Simulation summary

| compound | case | theory | remark | result |
|---|---|---|---|---|
| an extra Ar atom in amorphous Ti35Al15N50 | in one cell, at the highest saddle of the easiest endless path, with nearby atoms Ti 2.32, N 2.44, Al 2.51, N 2.52, N 2.57, Ti 2.59, Al 2.61 Å away, without zero-point energy | r2SCAN | not checked against measurements; a cell of the glass isn't fully settled; the settled glass's own saddles weren't calculated, which makes the barrier unsure; an unconverged hop may be higher; for H in metallic glasses such barriers are mostly above the measured ones; a learned potential made the glass | activation energy of permeation (per atom, from Ar gas) 7.03 eV |
| excess nitrogen atom in a-Ti35Si22N43 | in one cell, at the highest saddle of the easiest endless path, with nearby atoms Si 1.81, Ti 1.93, Ti 1.95, Si 1.98 Å away, without zero-point energy | RPBE on rescaled r2SCAN geometries | not checked against measurements; exchange with the host's own atoms wasn't searched, and may be easier; for H in metallic glasses such barriers are mostly above the measured ones; a learned potential made the glass | activation energy of permeation (per atom, from N2 gas) 0.67 eV; activation energy of diffusion 1.72 eV |